DFT results

CeIrAl (space group Pnma, no. 62) | r²SCAN | mean Bader charge (Ce) 1.38 e | mean Bader charge (Ir) -2.87 e | mean Bader charge (Al) 1.50 e